Relaxed structures from a DFT study of Pt on Hf's site in HfZrO4 (P21)

They can include metastable forms and reference structures, such as a clean host or a free molecule. Learned potentials proposed many of the starting structures, and made any amorphous part.

A periodic cell (Hf15O64PtZr16, charge -3, net moment 1 μB), relaxed in HSE06:
96
Lattice="-0.0046 0 10.5321 10.0993 0 5.2652 -0.0023 10.1551 5.266" pbc="T T T"
O 2.231 0.813 1.933
Zr 1.154 2.512 2.416
Zr 3.855 0.015 2.757
O 2.865 3.248 3.355
O 5.221 1.28 3.835
O 0.217 1.262 3.872
O 0.209 6.326 3.888
O 0.175 3.801 4.1
O 2.88 0.716 4.558
O 7.85 0.72 4.573
O 2.917 5.69 4.603
Hf 3.859 2.536 5.088
Hf 1.19 5.042 5.495
O 2.192 3.2 6.006
O 7.238 3.243 5.989
O 2.123 7.896 5.966
O 4.831 1.288 6.49
O 4.884 6.343 6.471
O 9.727 1.379 6.642
O 4.884 3.817 6.702
O 2.153 0.601 7.151
O 7.143 0.664 7.229
O 7.227 5.78 7.21
O 2.129 5.713 7.255
Zr 6.242 2.528 7.737
Zr 1.116 7.611 7.725
Zr 6.242 7.623 7.752
Zr 1.278 2.437 7.852
Zr 8.954 0.015 8.001
Zr 3.878 5.138 8.063
Zr 8.928 5.078 8.104
O 7.929 3.255 8.617
O 2.897 3.447 8.607
O 7.873 8.339 8.638
O 2.848 8.363 8.571
O 0.16 6.347 9.136
O 5.24 6.381 9.136
O 5.204 1.275 9.152
O 5.275 3.845 9.336
O 0.163 8.894 9.291
O 5.21 8.902 9.327
O 0.2 3.817 9.389
O 2.635 1.273 9.487
O 7.907 0.741 9.817
O 7.918 5.827 9.836
O 2.863 5.866 9.847
Hf 3.884 2.642 10.348
Hf 8.952 2.519 10.393
Hf 3.85 7.645 10.364
Hf 8.997 7.675 10.371
Hf 6.226 0.013 10.695
Hf 1.171 5.113 10.726
Hf 6.257 5.112 10.727
Hf 6.189 10.15 10.713
Hf 1.161 10.151 10.659
O 2.135 8.314 11.202
O 7.205 8.333 11.226
O 7.271 3.296 11.252
O 2.244 3.39 11.287
O 9.936 1.244 11.696
O 4.857 1.303 11.703
O 4.856 6.369 11.732
O 9.873 6.282 11.75
O 4.819 8.908 11.943
O 4.908 3.84 11.977
O 9.952 3.757 12.017
O 9.807 8.782 11.992
O 7.209 0.737 12.44
O 2.152 5.815 12.49
O 7.222 5.796 12.483
Zr 6.237 2.549 13.011
Zr 6.224 7.638 12.982
Zr 1.111 7.656 12.994
Zr 8.931 5.038 13.344
Zr 3.825 5.07 13.338
Zr 3.828 10.143 13.396
O 2.912 8.222 13.811
O 7.874 3.301 13.907
O 7.888 8.311 13.894
O 10.054 1.382 14.234
O 5.231 6.341 14.378
O 0.129 8.841 14.438
O 5.229 3.804 14.607
O 5.263 8.892 14.562
O 7.91 5.8 15.12
Hf 8.953 2.467 15.642
Hf 3.91 7.571 15.608
Hf 8.898 7.63 15.608
Pt 2.254 9.795 15.817
Hf 6.241 5.042 15.977
O 7.229 8.351 16.511
O 9.887 6.379 17.033
O 9.864 8.898 17.13
O 9.946 3.868 17.231
O 4.9 8.875 17.224
Zr 8.928 10.143 18.593

A periodic cell (Hf15O64PtZr16, charge -4), relaxed in HSE06 with forces of up to 0.14 eV/Å left:
96
Lattice="-0.0046 0 10.5321 10.0993 0 5.2652 -0.0023 10.1551 5.266" pbc="T T T"
Zr 1.141 2.623 2.402
O 2.839 3.315 3.374
O 0.269 1.304 3.84
O 5.234 1.275 3.825
O 0.186 6.346 3.882
O 0.165 3.849 4.078
O 2.874 0.681 4.497
O 7.877 0.731 4.568
O 2.935 5.695 4.583
Hf 3.855 2.523 5.057
Hf 1.169 0.023 5.396
Hf 1.198 5.104 5.471
O 1.947 7.71 5.761
O 2.183 3.235 5.951
O 7.235 3.253 5.962
Pt 2.108 9.674 6.145
O 4.838 1.27 6.455
O 4.836 6.318 6.485
O 9.793 1.405 6.619
O 4.87 3.795 6.707
O 2.163 0.707 7.129
O 7.183 0.678 7.187
O 7.197 5.763 7.205
O 2.111 5.649 7.28
Zr 6.228 2.524 7.736
Zr 1.149 7.637 7.66
Zr 1.198 2.528 7.754
Zr 6.234 7.596 7.755
Zr 8.983 0.043 7.982
Zr 3.837 10.066 8.007
Zr 3.844 0.029 8.109
Zr 3.854 5.062 8.111
Zr 8.909 5.113 8.099
O 2.873 3.287 8.618
O 7.921 3.265 8.599
O 2.921 8.202 8.602
O 7.866 8.341 8.63
O 0.003 1.42 8.964
O 5.305 1.255 9.093
O 5.239 6.334 9.147
O 0.149 6.399 9.14
O 0.175 8.933 9.276
O 5.217 8.884 9.32
O 5.206 3.79 9.38
O 0.178 3.873 9.356
O 2.866 0.887 9.637
O 7.966 0.747 9.798
O 7.889 5.808 9.832
O 2.862 5.826 9.861
Hf 3.768 2.468 10.429
Hf 8.95 2.547 10.361
Hf 3.861 7.616 10.38
Hf 8.97 7.67 10.363
Hf 6.217 5.059 10.721
Hf 1.14 5.18 10.716
Hf 6.203 10.142 10.696
O 7.278 3.289 11.235
O 2.194 3.487 11.232
O 2.155 8.345 11.215
O 7.169 8.305 11.205
O 4.994 1.247 11.659
O 9.935 1.282 11.674
O 4.839 6.325 11.745
O 9.848 6.278 11.761
O 4.842 8.879 11.932
O 4.898 3.783 12.012
O 9.928 3.787 11.972
O 9.672 8.752 11.982
O 2.531 1.26 12.318
O 7.275 0.722 12.431
O 7.198 5.794 12.482
O 2.138 5.855 12.501
Zr 6.248 2.504 12.998
Zr 6.219 7.636 12.985
Zr 1.134 7.702 13.036
Zr 8.964 0.003 13.346
Zr 3.83 5.071 13.327
Zr 8.913 5.077 13.345
O 2.906 8.301 13.847
O 7.885 3.304 13.884
O 7.85 8.358 13.914
O 5.218 6.36 14.391
O 0.115 8.859 14.452
O 5.219 3.804 14.615
O 5.222 8.9 14.588
O 7.894 5.823 15.113
Hf 8.958 2.495 15.628
Hf 3.859 7.582 15.616
Hf 8.918 7.662 15.595
Hf 6.285 10.139 15.927
Hf 6.216 5.051 15.973
O 7.257 8.326 16.523
O 9.86 6.429 17.051
O 9.894 8.937 17.133
O 9.903 3.916 17.2
O 4.951 8.835 17.216

A periodic cell (Hf15O64PtZr16, charge +1, net moment 1 μB), relaxed in HSE06 with forces of up to 0.17 eV/Å left:
96
Lattice="-0.0046 0 10.5321 10.0993 0 5.2652 -0.0023 10.1551 5.266" pbc="T T T"
O 2.141 0.624 1.98
Zr 1.173 2.545 2.438
O 2.874 3.232 3.312
O 0.122 1.289 3.768
O 5.231 1.273 3.842
O 0.191 6.396 3.863
O 0.197 3.835 4.036
O 2.852 0.746 4.546
O 7.872 0.759 4.532
O 2.873 5.795 4.55
Hf 3.863 2.543 5.09
Hf 6.242 0.014 5.422
Hf 1.173 5.099 5.431
O 2.186 8.226 5.939
O 2.19 3.301 5.95
O 7.231 3.257 5.973
O 10.041 1.246 6.298
O 4.864 1.257 6.452
O 4.888 6.325 6.465
O 4.868 3.792 6.693
O 2.176 0.736 7.226
O 7.236 0.75 7.179
O 2.175 5.779 7.202
O 7.244 5.813 7.176
Zr 6.222 2.535 7.731
Zr 1.155 2.575 7.704
Zr 6.259 7.604 7.733
Zr 1.214 7.562 7.814
Zr 8.875 0.004 8.093
Zr 3.878 5.058 8.062
Zr 8.93 5.096 8.059
Zr 3.914 10.139 8.089
O 2.863 3.226 8.641
O 7.902 3.296 8.6
O 2.892 8.328 8.617
O 7.962 8.328 8.617
O 5.064 1.252 9.118
O 5.234 6.338 9.107
O 0.18 6.367 9.148
O 5.234 3.809 9.332
O 0.184 3.866 9.312
O 5.253 8.883 9.324
O 0.182 8.898 9.37
O 7.835 0.778 9.786
O 2.849 5.819 9.817
O 7.924 5.832 9.818
O 2.586 0.679 9.958
Hf 8.916 2.564 10.333
Hf 3.881 2.6 10.398
Hf 3.886 7.593 10.365
Hf 8.934 7.635 10.36
Hf 6.198 0.006 10.706
Hf 1.169 5.08 10.713
Hf 6.251 5.083 10.691
Hf 1.188 10.149 10.696
O 7.231 3.28 11.234
O 2.2 3.309 11.257
O 2.233 8.379 11.266
O 7.284 8.392 11.267
O 9.928 1.269 11.615
O 4.8 1.256 11.729
O 4.876 6.345 11.731
O 9.915 6.38 11.764
O 4.867 3.809 11.934
O 9.89 3.833 11.92
O 4.891 8.878 11.942
O 9.993 8.904 11.998
O 7.202 0.755 12.434
O 7.229 5.819 12.44
O 2.176 5.826 12.459
Zr 6.234 2.558 13.001
Zr 1.211 7.639 13.032
Zr 6.254 7.611 12.997
Zr 8.909 0.034 13.303
Zr 3.855 5.072 13.325
Zr 8.916 5.107 13.332
Zr 3.856 10.104 13.252
O 7.869 3.345 13.884
O 2.91 8.333 13.883
O 7.95 8.35 13.882
O 10.067 1.44 14.141
O 5.232 6.342 14.368
O 5.208 3.813 14.59
O 5.26 8.882 14.579
O 0.214 9.013 14.72
O 7.898 5.854 15.089
Hf 8.937 2.529 15.563
Hf 3.936 7.572 15.603
Hf 8.925 7.621 15.666
Hf 6.251 5.04 15.963
Pt 1.223 9.941 16.238
O 7.255 8.398 16.525
O 9.919 6.351 17.022
O 9.898 3.787 17.205
O 4.862 8.868 17.207
O 9.955 8.887 17.264

A periodic cell (Hf15O64PtZr16, charge +2, net moment 2 μB), relaxed in DD-RSH-CAM:
96
Lattice="-0.0046 0 10.5321 10.0993 0 5.2652 -0.0023 10.1551 5.266" pbc="T T T"
O 2.16 0.6 1.922
Zr 1.123 2.632 2.47
O 2.847 3.254 3.329
O 0.143 1.279 3.721
O 0.181 6.401 3.847
O 5.26 1.267 3.854
O 0.184 3.84 4.043
O 2.84 0.751 4.481
O 7.879 0.772 4.521
O 2.856 5.815 4.52
Hf 3.861 2.528 5.092
Hf 6.281 0.007 5.447
Hf 1.187 5.095 5.433
Pt 1.175 9.907 5.754
O 2.213 3.319 5.962
O 7.253 3.269 5.988
O 2.201 8.229 5.957
O 10.054 1.275 6.3
O 4.885 1.244 6.44
O 4.915 6.308 6.441
O 4.891 3.78 6.707
O 7.276 5.838 7.145
O 2.223 0.768 7.219
O 7.257 0.771 7.179
O 2.209 5.798 7.183
Zr 6.239 2.532 7.732
Zr 1.164 2.571 7.695
Zr 6.295 7.575 7.731
Zr 1.24 7.525 7.827
Zr 3.89 5.049 8.049
Zr 8.923 5.11 8.058
Zr 4.033 10.086 8.152
O 7.895 3.326 8.616
O 2.882 8.372 8.634
O 7.96 8.35 8.638
O 2.848 3.257 8.661
O 5.045 1.255 9.117
O 5.225 6.338 9.083
O 0.172 6.353 9.132
O 5.235 3.816 9.336
O 0.171 3.856 9.324
O 0.171 8.892 9.41
O 5.264 8.876 9.353
O 7.825 0.801 9.783
O 2.837 5.844 9.792
O 7.904 5.861 9.795
O 2.552 0.684 9.947
Hf 8.91 2.553 10.34
Hf 3.895 2.625 10.388
Hf 3.89 7.568 10.373
Hf 8.927 7.62 10.375
Hf 1.178 5.071 10.693
Hf 6.264 5.075 10.688
Hf 1.209 10.125 10.714
O 2.206 3.29 11.283
O 7.251 3.295 11.251
O 2.275 8.398 11.288
O 7.316 8.412 11.3
O 9.953 1.262 11.588
O 4.73 1.215 11.734
O 4.9 6.331 11.714
O 9.943 6.371 11.754
O 4.883 3.791 11.939
O 9.909 3.828 11.928
O 4.926 8.861 11.964
O 9.997 8.886 12.054
O 7.198 0.782 12.426
O 2.204 5.829 12.432
O 7.261 5.839 12.419
Zr 6.251 2.562 13.012
Zr 1.242 7.605 13.029
Zr 6.268 7.587 13.012
Zr 3.884 10.078 13.235
Zr 8.899 0.025 13.299
Zr 3.857 5.054 13.32
Zr 8.92 5.094 13.328
Zr 8.852 10.144 13.386
O 7.851 3.367 13.898
O 2.902 8.351 13.896
O 7.93 8.372 13.913
O 10.069 1.434 14.116
O 5.218 6.327 14.343
O 5.189 3.8 14.6
O 5.248 8.873 14.607
O 0.189 9.031 14.794
O 7.886 5.875 15.063
Hf 8.94 2.513 15.562
Hf 3.928 7.549 15.604
Hf 8.927 7.606 15.676
Hf 6.263 5.022 15.946
Hf 6.197 10.143 15.979
O 7.297 8.434 16.552
O 9.949 6.351 17.001
O 9.906 3.819 17.218
O 4.909 8.842 17.241
O 10.004 8.887 17.321

A periodic cell (Hf15O64PtZr16), relaxed in DD-RSH-CAM with forces of up to 0.17 eV/Å left:
96
Lattice="-0.0046 0 10.5321 10.0993 0 5.2652 -0.0023 10.1551 5.266" pbc="T T T"
O 2.179 0.655 1.951
Zr 1.169 2.533 2.425
O 2.852 3.243 3.324
O 0.117 1.286 3.744
O 5.215 1.267 3.836
O 0.169 6.389 3.842
O 0.173 3.831 4.06
O 2.842 0.753 4.529
O 7.845 0.767 4.527
O 2.857 5.795 4.539
Hf 3.854 2.526 5.097
Hf 6.224 0.007 5.445
Hf 1.179 5.081 5.434
O 2.223 8.232 5.946
O 2.201 3.31 5.963
O 7.248 3.283 5.989
O 10.046 1.277 6.294
O 4.91 6.326 6.447
O 4.874 1.273 6.455
O 4.884 3.801 6.714
O 2.183 0.748 7.177
O 7.259 0.776 7.168
O 2.194 5.803 7.188
O 7.258 5.829 7.166
Zr 1.161 2.544 7.711
Zr 6.218 2.532 7.74
Zr 6.259 7.592 7.74
Zr 1.22 7.564 7.796
Zr 3.868 5.044 8.075
Zr 8.919 5.088 8.065
Zr 3.912 10.135 8.078
O 2.841 3.267 8.628
O 7.883 3.315 8.618
O 7.942 8.34 8.632
O 2.874 8.354 8.624
O 5.136 1.247 9.104
O 5.216 6.331 9.091
O 0.159 6.364 9.115
O 0.161 3.86 9.34
O 5.236 8.879 9.348
O 5.195 3.787 9.355
O 0.162 8.895 9.374
O 7.848 0.779 9.781
O 7.897 5.845 9.808
O 2.825 5.851 9.803
O 2.737 0.693 9.889
Hf 8.912 2.547 10.339
Hf 3.809 2.487 10.373
Hf 3.878 7.598 10.376
Hf 8.928 7.632 10.365
Hf 1.169 5.078 10.706
Hf 6.236 5.053 10.692
Hf 1.194 10.137 10.688
O 2.208 3.326 11.265
O 7.254 3.296 11.253
O 2.224 8.375 11.264
O 7.289 8.409 11.282
O 9.947 1.265 11.597
O 4.856 1.256 11.737
O 4.884 6.339 11.71
O 9.931 6.372 11.739
O 9.912 3.822 11.949
O 4.887 3.798 11.97
O 4.885 8.884 11.981
O 9.999 8.901 12.007
O 7.235 0.773 12.423
O 2.187 5.834 12.449
O 7.243 5.841 12.427
Zr 6.229 2.545 13.005
Zr 1.207 7.624 13.026
Zr 6.237 7.612 12.997
Zr 8.898 0.015 13.307
Zr 3.849 5.048 13.316
Zr 8.903 5.091 13.326
Zr 8.879 10.153 13.34
Zr 3.801 10.125 13.356
O 7.846 3.368 13.898
O 2.896 8.317 13.879
O 7.92 8.373 13.89
O 10.03 1.441 14.119
O 5.213 6.327 14.338
O 5.187 3.804 14.617
O 5.247 8.866 14.614
O 0.201 8.997 14.726
O 7.881 5.873 15.074
Hf 8.925 2.512 15.573
Hf 3.929 7.559 15.606
Hf 8.918 7.615 15.652
Hf 6.251 5.032 15.957
Hf 6.213 10.152 15.973
Pt 1.241 9.934 16.233
O 7.275 8.405 16.543
O 9.927 6.353 16.999
O 9.914 3.803 17.231
O 4.891 8.864 17.237
O 9.963 8.887 17.277

A periodic cell (Hf15O64PtZr16, charge -1, net moment 1 μB), relaxed in DD-RSH-CAM with forces of up to 0.17 eV/Å left:
96
Lattice="-0.0046 0 10.5321 10.0993 0 5.2652 -0.0023 10.1551 5.266" pbc="T T T"
O 2.177 0.707 1.867
Zr 1.133 2.534 2.434
O 2.858 3.227 3.322
O 5.211 1.262 3.823
O 0.192 1.284 3.865
O 0.188 6.389 3.855
O 0.165 3.839 4.076
O 2.852 0.734 4.523
O 7.86 0.76 4.553
O 2.895 5.727 4.554
Hf 3.844 2.523 5.087
Hf 1.177 0.008 5.425
Hf 1.192 5.093 5.457
O 2.183 3.276 5.962
O 7.247 3.278 6.001
O 2.216 7.953 5.993
O 4.849 1.265 6.449
O 4.903 6.319 6.456
O 9.72 1.407 6.635
O 4.885 3.792 6.72
O 2.172 0.739 7.176
O 7.166 0.703 7.213
O 7.257 5.832 7.177
O 2.14 5.688 7.256
Zr 1.157 2.55 7.735
Zr 6.228 2.516 7.747
Zr 6.254 7.608 7.735
Zr 1.203 7.58 7.761
Zr 8.925 0.049 8.053
Zr 3.866 5.037 8.084
Zr 8.925 5.11 8.083
Zr 3.875 10.148 8.055
O 2.853 3.243 8.63
O 7.889 3.318 8.627
O 2.865 8.363 8.613
O 7.952 8.354 8.62
O 5.166 1.258 9.102
O 5.222 6.339 9.087
O 0.16 6.366 9.125
O 0.169 8.908 9.331
O 5.235 8.879 9.326
O 5.195 3.791 9.368
O 0.164 3.856 9.353
O 2.821 0.681 9.819
O 7.875 0.789 9.787
O 2.844 5.845 9.821
O 7.905 5.861 9.822
Hf 3.817 2.488 10.376
Hf 8.925 2.556 10.363
Hf 3.878 7.603 10.365
Hf 8.968 7.661 10.361
Hf 1.166 5.1 10.714
Hf 6.241 5.063 10.697
Hf 6.217 10.15 10.711
O 2.214 8.377 11.249
O 2.19 3.312 11.254
O 7.257 3.297 11.258
O 7.283 8.383 11.251
O 4.872 1.254 11.723
O 9.925 1.281 11.675
O 4.886 6.338 11.703
O 9.902 6.368 11.752
O 10.014 8.937 11.928
O 4.886 3.79 11.975
O 9.911 3.822 11.963
O 4.883 8.871 11.953
O 7.239 0.762 12.432
O 7.232 5.819 12.444
O 2.189 5.836 12.457
Zr 6.235 2.539 13.01
Zr 6.252 7.616 12.99
Zr 1.197 7.652 13.007
Zr 8.921 0.033 13.321
Zr 3.846 5.04 13.316
Zr 8.903 5.088 13.342
Zr 3.827 10.129 13.335
O 7.851 3.349 13.908
O 2.911 8.301 13.871
O 7.935 8.352 13.86
O 10.085 1.42 14.226
O 5.223 6.325 14.34
O 5.199 3.796 14.622
O 5.263 8.878 14.588
O 0.257 8.964 14.613
O 7.885 5.862 15.09
Hf 8.93 2.512 15.63
Hf 3.928 7.544 15.592
Hf 8.919 7.636 15.625
Hf 6.247 5.033 15.967
Hf 6.223 10.153 15.956
Pt 1.337 9.917 16.091
O 7.258 8.393 16.523
O 9.929 6.398 17.004
O 9.949 3.887 17.235
O 4.87 8.869 17.214
O 9.941 8.915 17.23

A periodic cell (Hf15O64PtZr16, charge -2), relaxed in DD-RSH-CAM with forces of up to 0.13 eV/Å left:
96
Lattice="-0.0046 0 10.5321 10.0993 0 5.2652 -0.0023 10.1551 5.266" pbc="T T T"
O 2.209 0.829 1.905
Zr 1.18 2.568 2.486
O 2.855 3.274 3.37
O 0.19 1.281 3.839
O 5.209 1.264 3.815
O 0.192 6.324 3.855
O 0.172 3.81 4.079
O 2.845 0.761 4.526
O 7.871 0.793 4.53
O 2.887 5.739 4.536
Hf 3.881 2.522 5.092
Hf 1.173 0.007 5.417
Hf 1.201 5.075 5.446
O 2.203 3.25 5.971
O 7.27 3.299 5.986
O 2.206 7.972 6.023
O 4.878 1.263 6.44
O 4.865 6.327 6.446
O 9.726 1.292 6.565
O 4.893 3.793 6.714
O 2.188 0.749 7.179
O 7.193 0.703 7.191
O 2.132 5.648 7.247
O 7.233 5.82 7.178
Zr 6.252 2.513 7.732
Zr 1.204 2.563 7.718
Zr 1.169 7.627 7.666
Zr 6.211 7.615 7.728
Zr 3.859 5.067 8.068
Zr 8.91 5.095 8.079
Zr 3.862 10.148 8.051
O 2.874 3.272 8.642
O 7.916 3.284 8.608
O 2.829 8.408 8.628
O 7.818 8.386 8.642
O 0.131 1.303 9.035
O 5.256 1.278 9.094
O 0.144 6.37 9.112
O 5.207 6.358 9.089
O 0.145 8.915 9.341
O 5.186 8.9 9.331
O 0.196 3.833 9.354
O 5.229 3.821 9.362
O 2.977 0.781 9.786
O 7.902 0.753 9.807
O 7.904 5.837 9.798
O 2.835 5.881 9.801
Hf 8.93 2.517 10.361
Hf 3.884 2.558 10.376
Hf 3.841 7.63 10.359
Hf 8.982 7.665 10.377
Pt 1.242 0.905 10.704
Hf 1.187 5.124 10.723
Hf 6.258 5.084 10.707
Hf 6.239 10.129 10.696
O 7.283 3.296 11.245
O 7.229 8.362 11.237
O 2.186 8.402 11.255
O 2.367 3.523 11.352
O 4.897 1.282 11.714
O 9.938 1.278 11.712
O 4.873 6.342 11.694
O 9.911 6.294 11.715
O 4.965 3.811 12
O 9.934 3.793 11.967
O 9.795 8.753 12.031
O 4.864 8.878 11.95
O 7.242 0.737 12.427
O 7.251 5.826 12.444
O 2.187 5.907 12.461
Zr 6.263 2.518 13.007
Zr 6.219 7.614 12.989
Zr 1.14 7.684 13.038
Zr 3.828 5.049 13.281
Zr 8.934 5.093 13.327
Zr 3.853 10.145 13.339
Zr 8.93 10.113 13.299
O 7.916 3.304 13.885
O 2.87 8.349 13.871
O 7.856 8.345 13.917
O 5.208 6.322 14.327
O 0.074 8.821 14.461
O 5.227 3.788 14.623
O 5.224 8.891 14.587
O 7.886 5.819 15.084
Hf 8.915 2.548 15.617
Hf 3.836 7.574 15.599
Hf 8.907 7.622 15.615
Hf 6.229 10.145 15.948
Hf 6.217 5.064 15.957
O 7.231 8.361 16.521
O 9.901 6.373 17.015
O 9.977 3.836 17.225
O 4.856 8.89 17.217
O 9.893 8.907 17.169
Zr 8.919 10.105 18.607

A periodic cell (Hf15O64PtZr16, charge -3, net moment 1 μB), relaxed in DD-RSH-CAM with forces of up to 0.12 eV/Å left:
96
Lattice="-0.0046 0 10.5321 10.0993 0 5.2652 -0.0023 10.1551 5.266" pbc="T T T"
O 2.271 0.849 1.932
Zr 1.16 2.498 2.427
Zr 3.858 0.005 2.764
O 2.845 3.272 3.375
O 5.209 1.274 3.814
O 0.204 1.25 3.857
O 0.191 6.314 3.864
O 0.154 3.792 4.127
O 2.868 0.735 4.548
O 7.836 0.738 4.56
O 2.897 5.711 4.586
Hf 3.856 2.523 5.089
Hf 1.194 5.026 5.495
O 2.215 3.219 6.022
O 7.259 3.261 6.007
O 2.143 7.919 5.987
O 4.899 6.334 6.449
O 4.855 1.282 6.466
O 9.739 1.375 6.637
O 4.904 3.81 6.728
O 2.177 0.628 7.131
O 7.163 0.685 7.214
O 2.149 5.727 7.24
O 7.248 5.803 7.197
Zr 6.25 2.515 7.741
Zr 1.123 7.597 7.724
Zr 6.242 7.61 7.751
Zr 1.286 2.423 7.852
Zr 8.953 0.002 7.997
Zr 3.873 5.122 8.061
Zr 8.923 5.065 8.104
O 7.91 3.275 8.632
O 2.87 3.467 8.629
O 2.827 8.39 8.588
O 7.842 8.364 8.652
O 5.19 1.264 9.126
O 0.142 6.337 9.113
O 5.221 6.374 9.111
O 0.149 8.884 9.304
O 5.191 8.896 9.35
O 0.179 3.811 9.415
O 5.255 3.834 9.36
O 2.635 1.276 9.459
O 7.891 0.76 9.801
O 7.899 5.845 9.821
O 2.842 5.886 9.831
Hf 8.946 2.503 10.399
Hf 3.876 2.621 10.351
Hf 3.844 7.631 10.368
Hf 8.989 7.659 10.372
Hf 6.232 -0.001 10.69
Hf 1.176 5.101 10.724
Hf 6.261 5.097 10.727
Hf 1.167 10.138 10.654
Hf 6.2 10.134 10.711
O 2.152 8.335 11.218
O 7.218 8.349 11.242
O 7.29 3.315 11.268
O 2.261 3.402 11.301
O 9.955 1.236 11.677
O 4.88 1.295 11.685
O 9.892 6.27 11.73
O 4.875 6.363 11.71
O 9.97 3.749 12.042
O 4.923 3.831 12
O 9.805 8.758 12.013
O 4.838 8.9 11.965
O 7.231 0.758 12.423
O 2.174 5.839 12.475
O 7.24 5.815 12.47
Zr 6.244 2.537 13.012
Zr 1.109 7.644 12.994
Zr 6.229 7.623 12.987
Zr 8.928 5.024 13.34
Zr 3.817 5.054 13.335
Zr 3.831 10.133 13.378
O 2.883 8.259 13.827
O 7.853 3.323 13.921
O 7.866 8.337 13.908
O 10.035 1.385 14.21
O 5.208 6.333 14.353
O 0.1 8.82 14.437
O 5.212 3.797 14.629
O 5.244 8.881 14.58
O 7.889 5.822 15.104
Hf 8.947 2.453 15.645
Hf 3.898 7.558 15.605
Hf 8.893 7.621 15.606
Pt 2.251 9.813 15.814
Hf 6.25 5.027 15.975
O 7.245 8.369 16.525
O 9.905 6.375 17.01
O 9.878 8.891 17.144
O 4.909 8.872 17.242
O 9.971 3.867 17.261
Zr 8.923 10.129 18.588

A periodic cell (Hf15O64PtZr16, charge -4), relaxed in DD-RSH-CAM with forces of up to 0.26 eV/Å left:
96
Lattice="-0.0046 0 10.5321 10.0993 0 5.2652 -0.0023 10.1551 5.266" pbc="T T T"
Zr 1.15 2.6 2.407
O 2.82 3.332 3.39
O 0.254 1.29 3.822
O 5.22 1.271 3.802
O 0.175 6.334 3.863
O 0.148 3.836 4.102
O 2.857 0.703 4.478
O 7.857 0.748 4.553
O 2.916 5.714 4.566
Hf 3.851 2.511 5.06
Hf 1.172 0.009 5.39
Hf 1.205 5.085 5.471
O 1.961 7.73 5.781
O 2.203 3.25 5.969
O 7.253 3.272 5.979
Pt 2.118 9.691 6.155
O 4.857 1.264 6.433
O 4.855 6.313 6.462
O 9.796 1.402 6.613
O 4.892 3.79 6.736
O 2.184 0.727 7.106
O 7.201 0.697 7.173
O 7.22 5.787 7.192
O 2.131 5.667 7.267
Zr 6.235 2.508 7.741
Zr 1.155 7.626 7.66
Zr 1.208 2.507 7.755
Zr 6.236 7.585 7.757
Zr 8.979 0.029 7.978
Zr 3.839 10.06 8.014
Zr 3.839 0.017 8.104
Zr 3.849 5.048 8.11
Zr 8.908 5.098 8.1
O 2.846 3.314 8.636
O 7.901 3.285 8.615
O 2.9 8.232 8.619
O 7.836 8.364 8.648
O 5.293 1.242 9.068
O 5.221 6.33 9.124
O 0.134 6.39 9.117
O 0.158 8.924 9.291
O 5.196 8.88 9.341
O 5.188 3.786 9.404
O 0.157 3.865 9.382
O 2.858 0.912 9.603
O 7.95 0.766 9.781
O 2.844 5.846 9.847
O 7.873 5.828 9.816
Hf 3.763 2.456 10.434
Hf 8.945 2.532 10.366
Hf 3.852 7.606 10.384
Hf 8.966 7.654 10.367
Hf 6.223 5.049 10.719
Hf 1.144 5.166 10.716
Hf 6.208 10.127 10.695
O 7.298 3.31 11.25
O 7.183 8.324 11.219
O 2.17 8.367 11.23
O 2.215 3.501 11.253
O 5.016 1.249 11.637
O 9.955 1.273 11.652
O 4.856 6.318 11.725
O 9.867 6.261 11.742
O 4.92 3.782 12.039
O 9.948 3.773 11.998
O 9.674 8.724 12.005
O 4.859 8.871 11.953
O 2.567 1.281 12.306
O 7.295 0.745 12.413
O 7.22 5.816 12.469
O 2.16 5.88 12.485
Zr 6.256 2.493 12.998
Zr 6.225 7.623 12.986
Zr 1.134 7.688 13.037
Zr 3.823 5.059 13.324
Zr 8.911 5.062 13.34
O 7.862 3.326 13.897
O 2.886 8.323 13.856
O 7.827 8.384 13.927
O 10.074 1.421 14.203
O 5.2 6.353 14.365
O 0.086 8.836 14.451
O 5.199 3.8 14.642
O 5.204 8.892 14.607
O 7.877 5.842 15.097
Hf 8.948 2.483 15.63
Hf 3.854 7.565 15.609
Hf 8.912 7.649 15.594
Hf 6.29 10.127 15.921
Hf 6.224 5.038 15.973
O 7.274 8.346 16.537
O 9.878 6.422 17.028
O 9.909 8.93 17.149
O 9.929 3.91 17.231
O 4.961 8.836 17.239
Zr 8.952 10.14 18.607
